We ran r²SCAN+rVV10 on the Cl-for-Ni substitution at the bilayer-graphene/Pnma NiSi(010) coincidence interface (one solute atom in 1.13 nm², cells matched 4:21 at the surfaces, in-plane twist 12.6°, graphene strains 2.4% and 1%) (remark: not checked against measurements; an idealized interface, with no sites tried inside the graphene) and found that its E$_{FS}$^seg, bulk NiSi substitutional site to NiSi fracture surface (negative if bound) is -6.77 eV.